Relaxed structures from a DFT study of the aqueous cleavage of the Si-Si bond of Si(SiH3)(OH)2-SiH3 (a cluster model of silicon) by H2F3⁻; 3 further explicit waters

They can include metastable forms and fragments. Learned potentials proposed many of the starting structures.

An intermediate (3 F, 16 H, 5 O and 3 Si atoms, charge -1, singlet), relaxed in B3LYP-D4 in a continuum of water:
27
pbc="F F F"
O -1.155 -0.661 -0.221
Si -1.134 -1.321 1.26
O -0.613 -0.153 2.307
Si 0.101 -3.301 1.429
Si 1.268 -1.575 -2.022
F -0.21 2.405 -2.599
F -1.391 3.431 0.963
F -2.678 -1.631 1.669
O 1.844 1.86 -0.851
O -1.955 1.775 -1.091
O 0.561 2.185 1.483
H -0.373 -0.978 -0.883
H -0.537 -0.346 3.255
H -0.113 -3.9 2.774
H -0.334 -4.269 0.391
H 1.543 -2.998 1.258
H 1.302 -1.424 -3.534
H 1.879 -2.962 -1.915
H 2.532 -0.772 -1.708
H 1.173 2.081 -1.533
H -1.871 2.394 -0.328
H 2.082 0.934 -1.04
H 1.054 2.017 0.629
H -1.709 0.881 -0.734
H -0.986 2.128 -1.954
H 0.223 1.31 1.789
H -0.502 2.891 1.207
